{"formula": "H_i in a-In-Hf-Zn-O (In:Hf:Zn = 3:1:2)", "case": "145-atom sample no. 5, Fermi level at the conduction band minimum, against ½H2", "xc": "HISS", "remark": "a learned potential made the glass; not checked against measurements", "formation energy E^f[X^q] of the lowest-energy site, q = +1 [eV]": -0.49, "most-stable-site formation energy (charge -1, only hydridic H counted at -1) [eV]": 0.13}
{"formula": "clean rutile SnO2(110) slab", "case": "ordered monolayer of the carboxylic acid C12H24O2 (R-COOH → RCOO* + H*, R = undecyl, H* on a surface anion)", "xc": "BEEF-vdW on rev-vdW-DF2 geometries", "remark": "not checked against measurements; sensitive to the slab's thickness; a small difference, which magnifies errors", "energy change per molecule added on taking the packing density from 2.33 to 3.11 per nm² (negative if energy is released) [eV]": -2.1}
{"formula": "gas-phase reaction BBr3 + HN(CH3)2 → BBr2N(CH3)2 + HBr", "xc": "PW6B95-D3(BJ)//ωB97X-D3(BJ)", "ΔHr(T = 298 K) [kJ/mol]": -79.8}
{"formula": "hydroxylated ZnO(10-10) surface of wurtzite with 3.0 terminal OH, 3.0 bridging OH and 3.0 H2O molecules per nm²", "case": "Zn atom (in C2H5Zn; bonded to C, and to 2 O of the surface) of the adsorbed product of the step O-H* + ZnEt2 → O-ZnEt* + C2H6, coverage 0.75 per nm²", "xc": "PBEsol ΔSCF on r2SCAN+rVV10 geometries", "remark": "its lab check passed, but had no case like this; its calibration, in a metal, may not carry over; the product may have lower forms", "Zn 2p3/2 BE (vs. E_vac of the adsorbate-free surface, one-point calibration to experiment) [eV]": 1026.55}
{"formula": "elementary step CH3N(CH2)CHCH* → CH3N(CH)CHCH* + H* at the Co/Si-terminated (110) surface of CoSi2", "xc": "harmonic transition-state theory on r2SCAN+rVV10//rev-vdW-DF2", "remark": "the same calculation in rev-vdW-DF2 missed its lab check on barriers", "base-10 logarithm of the forward reaction rate constant in s⁻¹ at 200 °C": 9.2, "base-10 logarithm of the forward reaction rate constant in s⁻¹ at 300 °C": 10.1, "base-10 logarithm of the forward reaction rate constant in s⁻¹ at 400 °C": 10.7, "log10 of the reverse rate constant in s⁻¹ at 300 °C, per site at unit coverages": 8.1}
{"formula": "α-aluminum oxide", "sg": "R-3c", "case": "Zn_{Al}–F_{O} complex, in its lowest form at each charge", "xc": "HSE06", "remark": "not checked against measurements", "lowest principal elastic dipole moment at charge -2 and EF = Ev (positive sign: defect expands the lattice) [eV]": 6.0, "elastic dipole P_mid (intermediate eigenvalue, positive for outward expansion of the crystal), charge -2, EF = VBM [eV]": 24.4, "highest principal component of the elastic dipole tensor, P_max (charge state -2, Fermi level at the valence band maximum, positive for expansion of the host) [eV]": 30.1}
{"formula": "reaction Ru(C6H6)(chd)* → Ru(chd)* + C6H6* on Al/Ru-terminated RuAl(110)", "case": "chd: 1,3-cyclohexadiene", "xc": "harmonic transition-state theory on RPBE//rev-vdW-DF2", "remark": "the path may rise further; only an estimate, as no saddle converged; the reactant is unbound in this method, so this means little", "base-10 logarithm of the forward reaction rate constant in s⁻¹ at 200 °C": -6.4, "base-10 logarithm of the forward reaction rate constant in s⁻¹ at 300 °C": -3.3, "base-10 logarithm of the forward reaction rate constant in s⁻¹ at 400 °C": -1.1}
{"formula": "monolayer of MoS2", "case": "one impact of a neutral 50 eV Ar atom, incident at 75° from the normal, on a line that passes 1.74 Å from S at the top and 1.81 Å from S at the top, slab at 0 K, depths below the host's highest atom, negative above it", "xc": "r2SCAN molecular dynamics", "remark": "one trajectory, not a mean", "E_kin,slab(t = 26 fs) [eV]": 0.01, "E_kin,slab(t = 30.2 fs) [eV]": 0.03, "E_kin,slab(t = 44.6 fs) [eV]": 0.62, "E_kin,slab(t = 51.6 fs) [eV]": 1.37, "E_kin,slab(t = 77.8 fs) [eV]": 2.01, "E_kin,slab(t = 99.6 fs) [eV]": 1.39}
{"formula": "gas-phase ion-pair formation e⁻ + PH(NEt2)2 → P(NEt2)2⁺ + H⁻ + e⁻", "xc": "PBE0-D3(BJ)//ωB97X-D3(BJ)", "remark": "not checked against measurements", "thermochemical threshold Eth(0 K) [eV]": 7.78}
{"formula": "tetragonal BTO", "case": "Ca_{Ba}", "xc": "DD-RSH-CAM", "remark": "the perfect host is probably unstable at 0 K; the carriers may be the host's own; a charge may not be stable", "(+2/0) defect level above the top of the valence band [eV]": 1.19, "(+2/0) defect level below the bottom of the conduction band [eV]": 3.12}
{"formula": "uncovered (111) face of iridium", "case": "band of the Mo-O stretch of O bonded to Ir and Mo (one mode per cell) at the reacting site after the step MoO2Cl* → MoO2* + Cl* (earlier: MoO2Cl2 dissociates at its bond to Cl), 1.0 nm² cell", "xc": "PBEsol", "remark": "such values missed their lab check in r2SCAN+rVV10; the product may have lower forms", "harmonic vibrational frequency [cm⁻¹]": 756}
{"formula": "rearranged form of fluorinated rutile TiO2(110), with terminal F and bridging F", "case": "recoil ejection of F from the surface, kick along the outward normal to the F atom, which has 1 F-Ti bond to the surface and is outermost, 1.15 nm² cell at 0 K", "xc": "r2SCAN+rVV10 on r2SCAN geometries", "remark": "not checked against measurements", "energy required to fully detach neutral F without re-optimisation of any atomic positions [eV]": 5.81}
{"formula": "CdTe (F-43m) with As on 1.56% of the Te sites (2.3×10²⁰ cm⁻³)", "case": "periodic array of neutral dopants, at the undoped r2SCAN+rVV10 lattice", "xc": "r2SCAN", "remark": "the same calculation in HSE06 missed its lab check", "SOC-induced change in optical effective mass (undoped host, rigid bands, same hole concentration) [%]": 2}
{"formula": "α-cristobalite SiO2(101) surface with 4.9 single silanols/nm²", "case": "etch step (*O)SiF3 + HCl(g) + H2O(g) → *OH + H2O(g) + SiClF3(g) (HCl breaking the last Si-O back bond, with H2O as the proton's relay; once the site has reacted with 2 HF), 1.63 nm² cell", "xc": "rev-vdW-DF2//r2SCAN+rVV10", "remark": "r2SCAN+rVV10 missed its lab check on barriers; a higher saddle may lie on the way; a proton is already shared or passed in the adsorbed state; the saddle covers only a later part of the step; the saddle may be that of another motion", "activation energy from the adsorbed state [eV]": 1.13, "overall activation energy (maximum energy rise from any state to any later state, desorption included) [eV]": 1.57}
{"formula": "OH-covered a-HfO2 with 6.7 OH sites per nm²", "case": "reaction O-AlMeCl* + H2O → O-AlCl(OH)* + CH4 (co-reactant's ligand exchange; following O-H* + AlMe2Cl → O-AlMeCl* + CH4; the grafted Al is bonded to one O and one OH of the surface), 1.19 nm² cell", "xc": "r2SCAN+rVV10", "remark": "not checked against measurements; one patch of a glass that a learned potential made", "pre-reaction adsorption energy (negative = energetically favorable) [eV]": -0.84, "reaction energy after byproduct desorption, relative to the separated reactants [eV]": -1.85, "net energy change for adsorption plus surface reaction, starting from separated reactants and excluding product desorption [eV]": -2.15, "desorption energy of the gaseous byproduct [eV]": 0.30}
{"formula": "titanium disilicide", "sg": "Cmcm", "case": "Pt_{Ti}, rich limits set by the pure elements or spontaneous vacancies, ignoring other compounds", "xc": "r2SCAN", "remark": "not checked against measurements", "Pt impurity formation energy in the Ti-rich limit, referenced to bulk Pt [eV]": 2.49, "Pt impurity formation energy in the Si-rich limit, referenced to bulk Pt [eV]": 1.08}
{"formula": "perovskite CaTiO3 with 1 substitutional In_Ti and 1 interstitial H in 8 formula units", "case": "lowest arrangement found, stress-free, space group P1, pseudocubic axes a ≤ b ≤ c, single domain at 0 K and fixed strain", "xc": "r2SCAN+rVV10 with PBEsol's Born charges and ε∞", "remark": "this method missed its lab check; the cell is polar, so this may be a frozen ferroelectric's response; r2SCAN+rVV10 overestimates undoped CaTiO3's permittivity", "mean static dielectric constant ε0": 112, "static dielectric constant along a": 71.5, "static dielectric tensor component εbb": 213, "zero-frequency relative permittivity for E ∥ c": 49.7}
{"formula": "β-Si3N4 (0001) with surface densities of 6.0 nm⁻² for OH and 6.0 nm⁻² for NH", "case": "N atom (in C11H24HfN3; bonded to 2 C and Hf; N-C 1.45 Å, N-Hf 2.03 Å) of reacted HfCp(NMe2)3 (turned into C11H24HfN3 (with H from the slab, on O)), coverage 0.67 per nm²", "xc": "PBEsol ΔSCF on r2SCAN+rVV10 geometries", "remark": "its lab check passed, but had no case like this; the surface is metastable, as it has a lower form; other products may be lower", "N 1s BE (vs. E_vac of the adsorbate-free surface, one-point calibration to experiment) [eV]": 403.09, "N 1s binding energy shift relative to the substrate peak [eV]": 0.17}
{"formula": "dissociation of adsorbed AlF2I into AlFI* and F* on Al-terminated NiAl(100)", "xc": "r2SCAN+rVV10//rev-vdW-DF2", "remark": "the same calculation in rev-vdW-DF2 missed its lab check", "activation barrier relative to the adsorbed reactant [eV]": 0.63, "transition-state energy referenced to the vapor-phase reactant [eV]": -2.53}
{"formula": "hydroxylated m-ZrO2(-111) at a bridging OH coverage of 4.5 nm⁻²", "case": "surface Zr atom (bonded to 7 O, and to O of the adsorbate; 1.7 Å below the adsorbate-free surface's top heavy atom) beside intact adsorbed Si(nPr)(OMe)3, coverage 0.75 per nm²", "xc": "PBEsol ΔSCF on r2SCAN+rVV10 geometries", "remark": "its lab check passed, but had no case like this; its calibration, in a metal, may not carry over; a bond of the surface opens; less sure for a transition metal in a compound", "Zr 3d5/2 BE (vs. E_vac of the adsorbate-free surface, one-point calibration to experiment) [eV]": 186.08}
{"formula": "a shorted capacitor of tetragonal (P42/nmc) HfO2 (100) between O-ended RuO2(100) electrodes", "case": "8 cation planes thick, clamped to the polar phase's lattice, pseudocubic indices, fourfold axis in the plane along the polar phase's long axis, rutile RuO2 strained to fit the film, abrupt single-domain model, at the narrower of its two interfaces", "xc": "r2SCAN+rVV10", "remark": "not checked against measurements; the film's middle turned polar; an electrode reconstructed; the film reconstructed here", "distance along the interface normal from the film's last cations to the 1st electrode layer [Å]": 1.60, "first-layer buckling of the electrode [Å]": 0.92, "area-normalized Bader charge of the adjacent half-electrode [e/nm²]": -1.38, "avg. Bader charge, outermost film O [e]": -1.12, "greatest out-of-plane protrusion of the film's O atoms past its interfacial cation layer [Å]": 1.38}
{"formula": "zinc-blende GaP", "sg": "F-43m", "case": "Cu on Ga's site, charge -1, spin 1/2, about C1 symmetry, nucleus: P with 4 Ga at 2.36 to 2.38 Å, 5.89 Å from the atom with the most spin, mean of 2 alike", "xc": "r2SCAN on HSE06 geometries", "remark": "the isotropic part lacks core polarization", "³¹P isotropic hyperfine interaction a_iso [MHz]": 29.1, "³¹P anisotropic hyperfine coupling constant b (A∥ = a + 2b) [MHz]": 10.8}
{"formula": "amorphous indium gallium oxide with an atomic In:Ga ratio of 1:1", "case": "O atom (bonded to 2 In and 2 Ga at 1.85 to 2.31 Å), defect-free, quenched sample 8", "xc": "r2SCAN with semicore states", "remark": "such values missed their lab check; a learned potential made the glass", "electric quadrupole coupling constant C_Q of the O-17 nucleus [MHz]": -1.65}
{"formula": "tungsten carbide", "sg": "P-6m2", "case": "chlorine diffusing interstitially, at rest Cl takes a site of C and pushes that atom out, in the fastest direction, nearly isotropic, under 1 bar each of HCl and H2, as if the solution stayed dilute and no compound formed", "xc": "r2SCAN+rVV10 + harmonic transition-state theory on rescaled r2SCAN geometries and vibrations", "remark": "not checked against measurements; the small cell strains the interstitial, raising its energy; the small cell strains the saddle, raising its energy; a lower path may have been missed", "log₁₀ of the permeability Φ (atoms m⁻¹ s⁻¹) at 100 °C": -175.9, "log₁₀ of the permeability Φ (atoms m⁻¹ s⁻¹) at 400 °C": -89.8, "log₁₀ of the permeability Φ (atoms m⁻¹ s⁻¹) at 800 °C": -49.8}